Within r2SCAN, trigonal Sc3Sb2S (space group P-3m1) (remark: metallic, and in good metals electrons carry most of the heat) is found to have an electronic thermal conductivity from the Wiedemann–Franz law at 300 K of 18 W/(m·K), a bulk modulus divided by modulus of rigidity of 1.62, a longitudinal speed of sound of 5.33 km/s, a sound velocity vT (shear mode) of 3.10 km/s, an average elastic wave velocity vm of 3.44 km/s, a Debye temperature θD of 362 K and a minimum lattice thermal conductivity of 0.80 W/(m·K).
monoclinic Cu2NiSc8 (space group C2/m) was studied in r2SCAN, where its elastic constant C46 equals 1.3 GPa.
margarite-2M1 (CaAl4Si2O12H2) was studied in HSE06, where its calculated minimum direct band gap equals 6.73 eV and its calculated fundamental gap including spin–orbit effects equals 6.60 eV.
Mn2Fe3V(PO4)6 (space group R3) was studied in r2SCAN+U, where its hole effective mass mh* in the (001) plane equals 12 m₀ and its hole eff. mass (c direction) equals 2.5 m₀.
Within r2SCAN+rVV10, hexagonal MoWSe3S (space group P-6m2) is found to have an electron band mass of 0.43 m₀.
trigonal SnIn4Mg7 (space group P-3m1) was studied in r2SCAN, where its CIE L* equals 92, its CIE 1976 a* coordinate equals 2, its CIE 1976 b* coordinate equals -2 and its C* equals 3.
tetragonal In5CuSr (space group P4/mmm) was studied in r2SCAN, where its mean atoms-in-molecules (AIM) basin volume for Sr equals 18.6 Å3, its mean atoms-in-molecules (AIM) basin volume for Cu equals 17.3 Å3 and its mean atoms-in-molecules (AIM) basin volume for In equals 27.6 Å3.
cubic MgBa2TeO6 (space group Fm-3m) was studied in r2SCAN, where its highest O NQR frequency equals 2.14 MHz.